{"formula": "C3H4Cl2CuN2S", "sg": "#14", "xc": "r²SCAN+rVV10", "net magnetic moment [μB per atom]": 0.00}
{"formula": "Ba2PdPtGa6", "sg": "R-3m", "xc": "r2SCAN", "colour CIELAB (L*)": 82, "colour CIELAB (a*)": 4, "colour CIELAB (b*)": 0.00, "colour CIELAB (C*)": 4}
{"formula": "Ag2GeTeS2", "sg": "#44", "xc": "r²SCAN+rVV10", "elastic constant (C44) [GPa]": 20.4, "elastic constant (C55) [GPa]": 15.2, "elastic constant (C66) [GPa]": 5.2}
{"formula": "ZrNiAl2", "sg": "#63", "xc": "r2SCAN", "states at the Fermi level per eV per atom of its element (Zr 4d)": 0.75, "states at the Fermi level per eV per atom of its element (Ni 3d)": 0.28, "states at the Fermi level per eV per atom of its element (Al 3p)": 0.15}
{"formula": "Ta4Ir5Zn", "sg": "#123", "xc": "r2SCAN", "nearest neighbours (Ir–Zn) [Å]": 2.65, "nearest neighbours (Ta–Ir) [Å]": 2.72}
{"formula": "MnRuIrAl", "sg": "#216", "xc": "r2SCAN", "interband ε2 (0.5 eV)": 28, "interband ε2 (0.75 eV)": 12, "interband ε2 (1 eV)": 22, "interband ε2 (1.25 eV)": 26, "interband ε2 (1.5 eV)": 26, "interband ε2 (2 eV)": 25}
{"formula": "LaBi3O4Br4", "sg": "#38", "xc": "r²SCAN shifted to the HSE06 gap+SOC", "refractive index at long wavelengths": 2.40, "electronic permittivity": 5.78, "refractive index at 589 nm": 2.54, "birefringence at long wavelengths": 0.192, "birefringence at 589 nm": 0.229, "Abbe number": 12}
{"formula": "lanthanum(III) molybdate", "sg": "#113", "xc": "r2SCAN", "field gradient Vzz (La) [×10²¹ V/m²]": -8.04, "field gradient's asymmetry (La)": 0.01, "quadrupole coupling size (La) [MHz]": 40.1, "highest NQR line (La) [MHz]": 8.58}
{"formula": "Rb4TlY3O8", "sg": "#166", "xc": "r2SCAN", "nearest neighbours (Y–O) [Å]": 2.31, "nearest neighbours (Tl–O) [Å]": 2.36, "nearest neighbours (Rb–O) [Å]": 2.86}
{"formula": "RbCa2NpBr8", "sg": "P2/m", "xc": "r²SCAN+U", "volume [Å³ per atom]": 36.6}
{"formula": "Cs2SiBr6", "sg": "#225", "xc": "r²SCAN+rVV10", "mean Bader basin volume (Cs) [Å³]": 35.8, "mean Bader basin volume (Si) [Å³]": 6.7, "mean Bader basin volume (Br) [Å³]": 35.8}
{"formula": "Ca2CuGe3", "sg": "#191", "xc": "r2SCAN", "colour CIELAB (L*)": 72, "colour CIELAB (a*)": -3, "colour CIELAB (b*)": -7, "colour CIELAB (C*)": 7}